First-principles data

Formula & Symmetry & Method & Computed electronic band gap [eV] \\
\hline
Be3 Mg1 O4 & I$\bar{4}$2m & HSE06 & 7.75 \\